{"compound": "HfZrO4", "space_group": "Pc", "system": "C on O's site next to Sr on Hf's site, polar orthorhombic phase, Hf and Zr in alternate (001) planes, charge +1, spin 1/2, on the O site with 2 Hf and 2 Zr at a mean 2.19 Å, about C1 symmetry, nucleus: Zr with 7 O at 2.01 to 2.31 Å, 3.26 Å from the atom with the most spin", "method": "DD-PBE0 on HSE06 geometries", "remark": "this charge is never the stable one; the isotropic part is numerically unsure by about 3 MHz; the isotropic part lacks core polarization", "isotropic component of the ⁹¹Zr hyperfine tensor [MHz]": -19.6}
{"compound": "baddeleyite (zirconium(IV) oxide)", "system": "Nb_Zr–N_O complex, charge +1, spin 1/2, on the O site with 3 Zr at a mean 2.09 Å, about C1 symmetry, nucleus: Zr with 6 O at 2.03 to 2.27 Å and 1 N at 2.25 Å, 2.25 Å from the atom with the most spin", "method": "r2SCAN on HSE06 geometries", "remark": "hardly checked against measurements for such a metal; this charge is never the stable one; the isotropic part is numerically unsure by about 3 MHz; the isotropic part lacks core polarization; in a test radical the isotropic part was over 25% off the all-electron value", "isotropic component of the ⁹¹Zr hyperfine tensor [MHz]": 9.18}